Calculated properties

Sc4Pt3Zn (space group R-3m, #166) | DFT (r2SCAN) | E_f: -1.10 eV atom⁻¹
CsNiTc2O8 (space group P-1, #2) | r2SCAN+U | E_f: -1.68 eV atom⁻¹
SrYAgSe3 (space group Pnma, #62) | r2SCAN+rVV10 | E_f: -1.75 eV atom⁻¹
La2Au3GaAl4 (space group P-4m2, #115) | DFT (r2SCAN) | E_f: -0.80 eV atom⁻¹
WMo (space group Cmmm) | DFT (r2SCAN) | E_f: 0.00 eV atom⁻¹
Cs2KPuO5 (space group Immm, #71) | r2SCAN+U | E_f: -2.20 eV atom⁻¹
La4Ni2Cu (space group Cc, #9) | DFT (r2SCAN) | E_f: -0.18 eV atom⁻¹
CaAu3Al3 (space group P2_1/m, #11) | DFT (r2SCAN) | E_f: -0.56 eV atom⁻¹
Sr3Au2Ge4 (space group C2/m, #12) | DFT (r2SCAN) | E_f: -0.73 eV atom⁻¹
C15H15FN2O3 (space group P-1, #2) | r2SCAN+rVV10 | E_f: -0.29 eV atom⁻¹
RbTlHfBr6 (space group P-31c) | r2SCAN+rVV10 | E_f: -1.54 eV atom⁻¹
Mg2Ga2Al3 (space group Cmmm) | DFT (r2SCAN) | E_f: -0.03 eV atom⁻¹
Na2Cr2SnS6 (space group C2/m, #12) | DFT (r2SCAN) | E_f: -1.08 eV atom⁻¹
ordered Ba0.375Sr0.5Ca0.125 (space group Immm, #71) | DFT (r2SCAN) | E_f: 0.07 eV atom⁻¹
NaBaGaSe3 (space group Pnma, #62) | r2SCAN+rVV10 | E_f: -1.50 eV atom⁻¹
WMoSn (space group I4/mmm, #139) | DFT (r2SCAN) | E_f: 0.04 eV atom⁻¹
Rh3InGe2 (space group P6_3/mmc, #194) | DFT (r2SCAN) | E_f: -0.49 eV atom⁻¹
Ba2CeScO6 (space group I4/m, #87) | DFT (r2SCAN) | E_f: -3.22 eV atom⁻¹
BaAgZnSb2 (space group I-4m2, #119) | r2SCAN+rVV10 | E_f: -0.54 eV atom⁻¹
BaFeAm2S5 (space group I4/mcm, #140) | DFT (r2SCAN) | E_f: -1.82 eV atom⁻¹
NaTl2CrBr6 (space group P2_1/c, #14) | r2SCAN+U+rVV10 | E_f: -1.13 eV atom⁻¹
Pt2AgAu (space group R3m, #160) | DFT (r2SCAN) | E_f: -0.01 eV atom⁻¹
YMgB5O10 (space group P2_1/c, #14) | DFT (r2SCAN) | E_f: -2.91 eV atom⁻¹
V5Zn2Ga2 (space group C2/m, #12) | DFT (r2SCAN) | E_f: -0.14 eV atom⁻¹
PbMnPuO5 (space group C2/c) | r2SCAN+U | E_f: -2.23 eV atom⁻¹
Y2Ru2Zn2C (space group C2/m, #12) | DFT (r2SCAN) | E_f: -0.41 eV atom⁻¹
CaIn2Te4 (space group Cccm, #66) | r2SCAN+rVV10 | E_f: -0.82 eV atom⁻¹
ScAgPo2 (space group P-3m1) | r2SCAN+rVV10 | E_f: -0.66 eV atom⁻¹
Cs2TlI5 (space group I4mm) | r2SCAN+rVV10 | E_f: -1.05 eV atom⁻¹
CaIrSiO6 (space group P-31c, #163) | DFT (r2SCAN) | E_f: -2.07 eV atom⁻¹
CoPtSb6 (space group C2/m, #12) | r2SCAN+rVV10 | E_f: -0.22 eV atom⁻¹
Sc3Ge2 (space group P4/mbm, #127) | DFT (r2SCAN) | E_f: -0.84 eV atom⁻¹